DFT results

According to hybrid DFT (HSE06), substitutional Ca on the Zr site (CaZr) in monoclinic ZrO2 (charge -1, spin 1/2, about C1 symmetry, nucleus: Zr with 7 O at 2.03 to 2.31 Å, 4.55 Å from the atom with the most spin) (remark: this charge is never the stable one) has a ⁹¹Zr quadrupole coupling constant C_Q of -24.6 MHz, a η of 0.26 and a net spin within the atom's Voronoi cell of 0.000 electrons.